Calculated properties

1. clean (110) surface of InP, reaction Si (adatom) + In (top layer) → Si (top layer) + In (adatom) (incorporation of an adatom), 1.47 nm² supercell: HSE06-D3(BJ)//r²SCAN+rVV10 (remark: not checked against measurements) ΔE_inc (negative if favourable) -1.22 eV
2. adsorbate-free Ge(001)-(2×1), reaction As (adatom) + Ge (top layer) → As (top layer) + Ge (adatom) (incorporation of an adatom), 2.56 nm² supercell: RPBE//r²SCAN+rVV10 (remark: not checked against measurements) ΔE_inc (negative if favourable) -0.36 eV